Computed values

Calculations on Ti2V4TaNbSi8 [Amm2] with GGA-PBEsol yield a mean distance from Ta to its 12 nearest neighbours of 2.749 Å.